formula  symmetry  case  method  result
trigonal BiBr₆CsMg  P312  -  PBEsol  B0 13 GPa
rhombohedral CsKTe  R3̄m  -  HSE06  theoretical energy band gap 2.70 eV
orthorhombic Al₂AuY  Cmcm  -  LDA  D(E) averaged from about 0.2 eV below to about 0.2 eV above EF 0.346 states/eV per atom
cubic IrW₇  Pm3̄  -  HSE06  theoretical energy band gap 0.00 eV
cubic AlOSc₃  Pm3̄m  using the Sc₃GaO cell parameters  HISS+SOC  D(E) averaged from about 0.2 eV below to about 0.2 eV above EF 0.552 states/eV per atom
orthorhombic ordered Ge₀.₂₅Sn₀.₅Si₀.₂₅O₂  Cmm2  -  PBEsol  long-wavelength refractive index n∞ averaged over polarisation directions 2.081
tetragonal ordered Cs₀.₅Rb₀.₅SrP  P4mm  using the CsRbSr₂As₂ cell parameters  LC-ωPBE  theoretical energy band gap 5.99 eV
HfSnSe4  Cmmm  -  PBEsol  atomic volume 26.3 Å3/atom